Simulation summary

Formula	Case	Method	Remark	Result
H at an interstitial site in a-InGaZnO4	168-atom model no. 3, EF = E_CBM, chemical potential from ½H2	HSE06 (relaxed in HSE06)	a learned potential made the glass; not checked against measurements; includes a lasting rearrangement of the glass	formation energy at the most stable site (charge -1, as a hydroxyl beside two trapped electrons) -0.36 eV
a-Ga-Zn-O (Ga:Zn = 1:1) containing an H_i defect	162-atom model no. 2, EF = E_CBM, chemical potential from ½H2	HISS	a learned potential made the glass; not checked against measurements; includes a lasting rearrangement of the glass	formation energy at the most stable site (charge -1, as a hydroxyl beside two trapped electrons) -0.64 eV
oxygen vacancy in amorphous indium–gallium–zinc oxide (In:Ga:Zn atomic ratio 1:3:2)	168-atom model no. 7, EF = E_CBM, chemical potential from ½O2	HSE06	a learned potential made the glass; not checked against measurements	formation energy at the most stable site (charge +2) 3.31 eV; formation energy at the most stable site (charge 0) 2.32 eV
an O vacancy in amorphous In-Ga-Zn oxide (In:Ga:Zn = 2:1:2)	161-atom sample no. 5, Fermi level at the conduction band minimum, against ½O2	DD-PBE0	a learned potential made the glass; not checked against measurements	formation energy at the most stable site (charge 0) 2.40 eV
a-In-Ga-Zn-O (In:Ga:Zn = 3:2:1) containing an H_i defect	174-atom model no. 3, EF = E_CBM, chemical potential from ½H2	DD-PBE0	a learned potential made the glass; not checked against measurements; includes a lasting rearrangement of the glass	formation energy at the most stable site (charge -1, as a hydroxyl beside two trapped electrons) 0.30 eV
interstitial H in amorphous In-Ga-Zn oxide (In:Ga:Zn = 10:1:1)	177-atom sample no. 2, Fermi level at the conduction band minimum, against ½H2	HSE06	a learned potential made the glass; not checked against measurements; includes a lasting rearrangement of the glass	formation energy at the most stable site (charge -1, as a hydroxyl beside two trapped electrons) 0.79 eV
interstitial H in amorphous In-Zn oxide (In:Zn = 1:2)	156-atom sample no. 6, Fermi level at the conduction band minimum, against ½H2	HISS	a learned potential made the glass; not checked against measurements; includes a lasting rearrangement of the glass	formation energy at the most stable site (charge -1, as a hydroxyl beside two trapped electrons) 0.72 eV
oxygen vacancy (V_O) in amorphous gallium zinc oxide with Ga:Zn = 1:5	mean over samples, EF = E_CBM, vs. ½O2	HISS	a learned potential made the glass; not checked against measurements	formation energy at the most stable site (charge +2) 3.80 eV; formation energy at the most stable site (charge 0) 3.05 eV
oxygen vacancy (V_O) in amorphous indium zinc oxide with In:Zn = 5:1	174-atom model no. 2, EF = E_CBM, chemical potential from ½O2	HSE06 (relaxed in HSE06)	a learned potential made the glass; not checked against measurements	formation energy at the most stable site (charge 0) 2.05 eV
a-In-Ga-Zn-O (In:Ga:Zn = 1:1:4) containing an H_i defect	156-atom model no. 2, EF = E_CBM, chemical potential from ½H2	r²SCAN	a learned potential made the glass; not checked against measurements; the trap may ionise in a larger cell; includes a lasting rearrangement of the glass	formation energy at the most stable site (charge -1, as a hydroxyl beside two trapped electrons) 0.52 eV
a-In-Ga-O (In:Ga = 2:1) containing an H_i defect	180-atom model no. 4, EF = E_CBM, chemical potential from ½H2	DD-PBE0	a learned potential made the glass; not checked against measurements	formation energy at the most stable site (charge +1) -0.84 eV; formation energy at the most stable site (charge -1, counting only the hydride at -1) 0.24 eV
a-In-Ga-O (In:Ga = 1:5) containing an H_i defect	180-atom model no. 3, EF = E_CBM, chemical potential from ½H2	HSE06 (relaxed in HSE06)	a learned potential made the glass; not checked against measurements; includes a lasting rearrangement of the glass	formation energy at the most stable site (charge -1, as a hydroxyl beside two trapped electrons) 0.34 eV
oxygen vacancy (V_O) in amorphous indium zinc oxide with In:Zn = 2:1	168-atom model no. 7, EF = E_CBM, chemical potential from ½O2	HISS	a learned potential made the glass; not checked against measurements	formation energy at the most stable site (charge +2) 2.35 eV; formation energy at the most stable site (charge 0) 2.52 eV
a-Ga-Zn-O (Ga:Zn = 2:1) containing an H_i defect	168-atom model no. 1, EF = E_CBM, chemical potential from ½H2	HSE06	a learned potential made the glass; not checked against measurements	formation energy at the most stable site (charge +1) -0.22 eV; formation energy at the most stable site (charge -1, counting only the hydride at -1) -0.03 eV
interstitial H in amorphous In-Ga-Zn oxide (In:Ga:Zn = 2:3:1)	174-atom sample no. 7, Fermi level at the conduction band minimum, against ½H2	r²SCAN	a learned potential made the glass; not checked against measurements	formation energy at the most stable site (charge +1) -1.21 eV; formation energy at the most stable site (charge -1, counting only the hydride at -1) 0.69 eV; formation energy at the most stable site (charge -1, as a hydroxyl beside two trapped electrons) 0.40 eV
interstitial H in amorphous In-Ga-Zn oxide (In:Ga:Zn = 5:1:3)	168-atom sample no. 4, Fermi level at the conduction band minimum, against ½H2	DD-PBE0	a learned potential made the glass; not checked against measurements	formation energy at the most stable site (charge +1) -1.01 eV; formation energy at the most stable site (charge -1, counting only the hydride at -1) 0.66 eV
a-In-Ga-Zn-O (In:Ga:Zn = 3:1:1) containing an H_i defect	168-atom model no. 5, EF = E_CBM, chemical potential from ½H2	DD-PBE0	a learned potential made the glass; not checked against measurements; includes a lasting rearrangement of the glass	formation energy at the most stable site (charge -1, as a hydroxyl beside two trapped electrons) -0.42 eV
a-In-Zn-O (In:Zn = 1:1) containing an H_i defect	162-atom model no. 4, EF = E_CBM, chemical potential from ½H2	HISS	a learned potential made the glass; not checked against measurements	formation energy at the most stable site (charge -1, counting only the hydride at -1) 0.39 eV
interstitial H in amorphous In-Ga-Zn oxide (In:Ga:Zn = 1:3:6)	154-atom sample no. 5, Fermi level at the conduction band minimum, against ½H2	DD-PBE0	a learned potential made the glass; not checked against measurements	formation energy at the most stable site (charge +1) -0.48 eV; formation energy at the most stable site (charge -1, counting only the hydride at -1) 0.03 eV
oxygen vacancy (V_O) in amorphous indium zinc oxide with In:Zn = 1:5	150-atom model no. 3, EF = E_CBM, chemical potential from ½O2	HSE06 (relaxed in HSE06)	a learned potential made the glass; not checked against measurements; corrected for the glass's own relaxation	formation energy at the most stable site (charge +2) 1.92 eV
oxygen vacancy in amorphous indium–gallium–zinc oxide (In:Ga:Zn atomic ratio 2:1:1)	171-atom model no. 4, EF = E_CBM, chemical potential from ½O2	HISS	a learned potential made the glass; not checked against measurements; corrected for the glass's own relaxation	formation energy at the most stable site (charge +2) 2.78 eV
an O vacancy in amorphous Ga2O3	180-atom sample no. 7, Fermi level at the conduction band minimum, against ½O2	r²SCAN	a learned potential made the glass; not checked against measurements	formation energy at the most stable site (charge +2) 2.86 eV
a-In-Sn-O (In:Sn = 9:1) containing an H_i defect	153-atom model no. 5, EF = E_CBM, chemical potential from ½H2	r²SCAN	a learned potential made the glass; not checked against measurements	formation energy at the most stable site (charge +1) -1.57 eV; formation energy at the most stable site (charge -1, counting only the hydride at -1) 1.75 eV
a-In-Ga-O (In:Ga = 1:2) containing an H_i defect	180-atom model no. 4, EF = E_CBM, chemical potential from ½H2	r²SCAN	a learned potential made the glass; not checked against measurements; includes a lasting rearrangement of the glass	formation energy at the most stable site (charge -1, as a hydroxyl beside two trapped electrons) 0.12 eV